We ran B3LYP-D4/C-PCM on the third transition state (TS3) in the mechanism by which H₃PO₄ breaks the Ti–O bond of TiF₃-OTi(OH)₃ (a cluster representing TiO₂) in water (3 further explicit waters, etchant at 1 mol/L, a path on which the metal first binds the new group; at this point: Ti-O breaks) and found that its Ti-O distance (bond to the leaving group) is 3.084 Å and its magnitude of the imaginary frequency is 78 cm-1.

When the reaction SiCl2OCH(CH2N(CH3)2)(CH3)* → SiClOCH(CH2N(CH3)2)(CH3)* + Cl* on Ni/Si-terminated NiSi(010) (axes b < a < c) is calculated with optB88-vdW//rev-vdW-DF2 (remark: the same calculation in rev-vdW-DF2 missed its lab check; the surface itself rearranges), the activation barrier from the adsorbed reactant is 0.61 eV.

We ran ωB97X-D3(BJ) on gaseous HfMe⁻ (triplet, anion of: methylhafnium) (remark: more diffuse functions might bind the anion more; the ion is at best metastable) and found that its Hirshfeld charge on the Hf atom is -0.58 e, its Hirshfeld charge on the methyl ligand is -0.42 e, its Hirshfeld spin population on the Hf atom is 1.95 and its Hirshfeld spin population on the methyl ligand is 0.05.

When the reaction Ti(N(CH3)2)4(g) + Al(C2H5)3(g) → TiAl(s) + 2 HN(CH3)2(g) + 2 CH3NCH2(g) + 3 C2H4(g) + 3/2 H2(g) is calculated with optB88-vdW//rev-vdW-DF2 (remark: this method missed its lab check, putting depositions too far uphill), the electronic reaction energy is 6.31 eV, the reaction free energy with each gas at 1 bar (200 °C) is 1.50 eV, the reaction free energy with each gas at 1 bar (300 °C) is 0.62 eV and the reaction free energy with each gas at 1 bar (400 °C) is -0.25 eV.

We ran optB88-vdW//rev-vdW-DF2 on the reaction Mo(PF3)2* → Mo(PF3)* + PF3* on Si-terminated Mo3Si(110) (remark: the same calculation in rev-vdW-DF2 missed its lab check) and found that its activation barrier from the adsorbed reactant is 1.08 eV.

We ran HISS on nitrogen substituting for oxygen in amorphous indium gallium zinc oxide (In:Ga:Zn = 3:2:1) (at an O site originally bonded to Ga at 1.88 Å, Zn at 1.98 Å, In at 2.36 Å, In at 2.58 Å, Fermi level at the conduction band minimum, against ½N2 and ½O2) (remark: a learned potential made the glass; not checked against measurements, and a related check on crystals missed; one site in one model) and found that its formation energy (charge +1) is 5.84 eV and its formation energy (charge -1) is 3.04 eV.

When V_O in amorphous In-Zn-O (In:Zn = 2:1 at. ratio) (168-atom sample no. 1) is calculated with r²SCAN + transition-state theory (remark: a learned potential made the glass; not checked against measurements), the activation energy of the defect's diffusivity (charge +2, 100 to 400 °C) is 0.79 eV and the log10 of the diffusivity's Arrhenius prefactor in cm²/s (charge +2, 100 to 400 °C) is -0.7.

We ran transition-state theory on rev-vdW-DF2//r²SCAN+rVV10 on the reaction Ta(NMe2)5 → Ta(NMe2)4* + NMe2* (Ta(NMe2)5 = pentakis(dimethylamido)tantalum) at a full inhibitor layer of acetic acid (bound by AcOH → C2H3O2* + ½ H2; 6.7 per nm²) on clean (111) surface of copper (1.48 nm² cell, gas at 10 Pa) (remark: not checked against measurements; a product has no bond to the surface, and might desorb; a surface atom is drawn up, over an unknown barrier; from a constrained structure, not a true saddle; the inhibitors move aside, over an unknown barrier; the product can fall back, so it assumes a further step that takes 1 s; with estimated vibrations) and found that its log10 of the net rate per site in s⁻¹, ignoring competing reactions (150 °C) is -34.8, its log10 of the net rate per site in s⁻¹, ignoring competing reactions (250 °C) is -31.0 and its log10 of the net rate per site in s⁻¹, ignoring competing reactions (350 °C) is -28.4.

When ruthenium as a solute on the (110) face of Mo (Im3̄m) (unreconstructed, with the step along [1-11], on the vicinal (5 4 -1) surface with terraces 11.5 Å wide, one Ru per 8.1 Å of step, with Ru in place of a top-layer Mo atom at the step's foot) is calculated with GGA-PBEsol, the height above the unrelaxed step edge is -2.21 Å, the offset from the unrelaxed step edge towards the lower terrace is 1.32 Å and the shortest Ru-Mo distance is 2.59 Å.

When a free-standing (110) film of 6 cation layers cut from tetragonal (P42/nmc) HfO2 (indexed on a 3.6 × 3.6 × 5.2 Å cell, with 2 × (O replaced by 2 F) on each face per 26 Å² cell) is calculated with LDA on r²SCAN+rVV10 geometries (remark: not checked against measurements), the energy of the crystal that it was cut from relative to the bulk monoclinic (P21/c) phase is 114.6 meV per cation.

When a vacancy of Se beside a vacancy of Se in the same plane in free-standing monolayer SnSe (puckered) is calculated with rev-vdW-DF2 (remark: such values missed their lab check), the transition level above valence band (+1/0) is 0.19 eV, the transition level below conduction band (+1/0) is 0.82 eV and the transition level relative to the vacuum level (+1/0) is -4.34 eV.

We ran rev-vdW-DF2 on the reaction AlCpI2* → AlI2* + (Cp)* on Al-terminated θ-CuAl2(001) and found that its Al-C distance in the transition state (breaking bond) is 2.85 Å, its magnitude of the transition state's imaginary frequency (rigid slab) is 37 cm-1, its net Bader charge on the adsorbate in the transition state is -2.45 e and its zero-point correction to the forward barrier is -0.06 eV.